Simulation summary

At the transition-state theory on r2SCAN+rVV10 (no better than guessing on published processes) level, the initial uptake of bis(ethylbenzene)molybdenum after the inhibitor 3-hexyne (100 Pa; a full layer wherever it stays) on W(110) (bare) against a-Si<sub>3</sub>N<sub>4</sub> terminated by NH<sub>2</sub> at 4.3 per nm² and NH at 4.3 per nm² (precursor partial pressure 10 Pa) (remark: this method missed its lab check on sticking probabilities; first steps on ideal surfaces, not a film's selectivity; one patch of a glass that a learned potential made; the slab has a lower form; this approach missed its lab check on selectivity; uptake on Si3N4 is rough; uptake on W(110) is rough) shows a log10 of the uptake selectivity for W(110) over Si<sub>3</sub>N<sub>4</sub> (ratio of rates) at 150 °C of 0.6, a log10 of the uptake selectivity for W(110) over Si<sub>3</sub>N<sub>4</sub> (ratio of rates) at 250 °C of 0.5 and a log10 of the uptake selectivity for W(110) over Si<sub>3</sub>N<sub>4</sub> (ratio of rates) at 350 °C of 0.4.